Q: What does r²SCAN+rVV10 give for OH adsorbed on Si(100)-(2×1), with one OH and one H on each dimer, and every OH on the same side of the row (molecular adsorption, coverage 0.85 nm⁻²) (remark: at best metastable, as a reacted form is lower in r2SCAN+rVV10; a bond of the surface opens)?
A: The shortest bond from adsorbate O to surface Si is 1.64 Å, the shortest hydrogen bond (O-H···O, from the adsorbate's H to the acceptor) is 1.97 Å and the largest change in O-H bond length on adsorption is -0.006 Å.

Task: estimate the HSE06 hybrid DFT result for a hydrogen–vacancy defect pair (H_i–V_Ga) in zinc-blende gallium arsenide (F-43m, no. 216) (charge 0, spin 1, about Cs symmetry, nucleus: H with 1 As at 1.51 Å, part of the defect, 2.95 Å from the atom with the most spin) (remark: the ground state is unsure).
Answer: principal ¹H hyperfine value (smallest in size) 0.05 MHz, principal ¹H hyperfine value (middle in size) 0.79 MHz and principal ¹H hyperfine value (largest in size) 2.53 MHz